Computed values

According to r2SCAN+rVV10, an anti-aligned PtS₂ bilayer with a lateral offset midway between those of AbC AcB and AbC BaC stacking (sites labeled bottom to top, uppercase for anions, carriers induced equally by top and bottom gates, Fermi-Dirac occupations at 300 K, frozen geometry) (remark: not checked against measurements) has an electronic free energy relative to AbC AcB stacking with 3×10¹³ electrons per cm² of 21.80 meV per unit cell.

According to RPBE//r2SCAN+rVV10, the reaction Cl* + H* → HCl(g) (recombinative desorption) at the two atoms of one dimer (Si-Cl and Ge-H) on Si(001) 2×1 surface without co-adsorbates (2.36 nm² simulation cell) (remark: r2SCAN+rVV10 missed its lab check on barriers; a lower path may exist; no saddle was found) has a reaction barrier of 1.82 eV.